When holes in C18H24CdN10O6 (P-1) is calculated with r2SCAN + spin-orbit coupling (remark: The holes are so heavy that they may hop rather than move in bands, which the calculation assumes), the Seebeck coefficient S at T = 900 K and doping concentration 1e+18 cm⁻³ is 763 uV/K, the Seebeck coefficient S at T = 900 K and doping concentration 1e+19 cm⁻³ is 565 uV/K, the Seebeck coefficient S at T = 900 K and doping concentration 1e+20 cm⁻³ is 366 uV/K and the Seebeck coefficient S at T = 900 K and doping concentration 1e+21 cm⁻³ is 170 uV/K.
We ran HSE06 + spin-orbit coupling on holes in Si2Se (Cmcm) and found that its Seebeck coefficient S at T = 900 K and doping concentration 1e+18 cm⁻³ is 36 uV/K, its Seebeck coefficient S at T = 900 K and doping concentration 1e+19 cm⁻³ is 289 uV/K and its Seebeck coefficient S at T = 900 K and doping concentration 1e+20 cm⁻³ is 170 uV/K.
We ran r2SCAN + spin-orbit coupling on mobile electrons in CdBeSe2 (Pna2_1) and found that its Seebeck coefficient S at T = 900 K and doping concentration 1e+18 cm⁻³ is -432 uV/K, its Seebeck coefficient S at T = 900 K and doping concentration 1e+19 cm⁻³ is -241 uV/K and its Seebeck coefficient S at T = 900 K and doping concentration 1e+20 cm⁻³ is -91 uV/K.
We ran r2SCAN + spin-orbit coupling on free holes in Ba3Zn2As4 (C2/m) (remark: The undoped crystal's own electrons and holes change the coefficient by 10 μV/K or more up to 10²⁰ per cm³ at 300 K, up to 10²⁰ at 600 K and up to 10²⁰ at 900 K, and the second set's often at heavier doping and lower temperature too. Those values, of which some even have their sign reversed, hang on the overlap, and on giving electrons and holes the same relaxation time. r2SCAN can close a real gap. HSE06 gives these bands no gap) and found that its Seebeck coefficient S at T = 900 K and doping concentration 1e+18 cm⁻³ is -16 uV/K, its Seebeck coefficient S at T = 900 K and doping concentration 1e+19 cm⁻³ is -15 uV/K, its Seebeck coefficient S at T = 900 K and doping concentration 1e+20 cm⁻³ is -1 uV/K and its Seebeck coefficient S at T = 900 K and doping concentration 1e+21 cm⁻³ is 33 uV/K.